DFT results

Si: silicon with 3 B, 1 N and 1 H added, and 3 Si removed, in charge state −2, structure 1097fb; PBEsol; energy change from the start: -0.09 eV
HfO2: monoclinic HfO2 with 1 C, 1 F and 3 H added, and 1 O removed, structure 3e5084; PBEsol; energy change from the start: -2.33 eV